Computed values

With B2GP-PLYP-D3(BJ)//ωB97X-D3(BJ), we obtain for the gas-phase dissociative electron attachment e⁻ + SnCp2 → SnCp + Cp⁻ (remark: not checked against measurements) a thermochemical threshold energy at 0 K of 1.05 eV.